According to PBE, Ca₂CuO₃ (calcium copper oxide) [Immm] has a ΔE_f of -2.17 eV/atom.